With DFT (r2SCAN), we obtain for O_i near the a-HfO2/a-SiO2 interface (site 1.0 Å deep on the a-HfO2 side of interface 2, coordination 2 Hf + 1 O for q = +2, 2 Hf + 1 Si for q = -2) (remark: one site in one model; a metastable level in HSE06; the defect moves or rebonds away from this site; the same calculation in HSE06 missed its lab check) a (0/-1) charge transition level above the VBM of amorphous HfO2 of 1.60 eV. With TASK, we obtain for O vacancy in the vicinity of the a-Al2O3/a-HfO2 interface (distance from interface 1 into the amorphous HfO2: 1.9 Å) (remark: one site in one model; a metastable level in HSE06; the same calculation in HSE06 missed its lab check) a (+1/0) charge transition level above the VBM of amorphous HfO2 of 3.71 eV, a (0/-1) charge transition level above the VBM of amorphous HfO2 of 3.84 eV and a (-1/-2) charge transition level above the VBM of amorphous HfO2 of 4.20 eV.